Simulation summary

Q: What does revTPSS give for gallium replacing iron in NiFeV6 (space group Pm-3) (1 of 4 replaced) (remark: doubtful: it includes the strain energy of another functional's geometry)?
A: The substitutional energy is -0.08 eV.

Task: estimate the optB88-vdW result for the neutral oxygen vacancy (next to 1 Hf and 1 Ti) in Ti2HfBa3O9 (space group Cmm2) (supercell size: 30 atoms) (remark: doubtful: the moment doesn't fit the electron count, so bands are partly filled on this k-mesh).
Answer: calculated widest DOS gap near the Fermi level EF 2.149 eV and calculated occupied-unoccupied gap 0.000 eV